Simulation summary

ωB97M-V/SMD//B3LYP-D4 with no outer waters predicts that the aqueous [WO(O<sub>2</sub>)(OH)<sub>2</sub>(H<sub>2</sub>O)<sub>2</sub>] complex (distorted pentagonal bipyramidal, singlet, ligand bound by 2 O; ligand, in any protonation state: peroxide) has a W–O(ligand) WBI of 0.74, a W–oxo Wiberg bond index of 1.78, a W–OH Wiberg bond index of 0.70, a smallest W–O(water) Wiberg bond index (WBI) of 0.20 and a maximum W–OH₂ Wiberg bond index of 0.33.